With r²SCAN, we obtain for Nb3V(111) (space group Cmcm) a work function of 4.05 eV.
Calculations on CaZn2(0001) (space group P63/mmc) with r²SCAN yield a work function of 2.31 eV.
Calculations on Cr3Si-type Ti3Pt(321) with r²SCAN yield a work function of 3.60 eV.
With r²SCAN, we obtain for Gd2Ni2Zn(011) (space group Immm) a work function of 2.83 eV.
Calculations on Ca5Ni2Sb(112) (space group I4/mcm) (non-spin-polarized) with r²SCAN yield a work function of 2.54 eV.
Calculations on MnFe4Ga(10-3) (space group P-1) with r²SCAN yield a work function of 4.61 eV.
With r2SCAN+rVV10, we obtain for the (001) surface of ErAsSe (space group P4/nmm) a work function of 5.91 eV.
With r²SCAN, we obtain for alpha-Y(20-21) a work function of 3.15 eV. As measured, Y (P63/mmc) has a work function of 3.2 eV (polycrystal).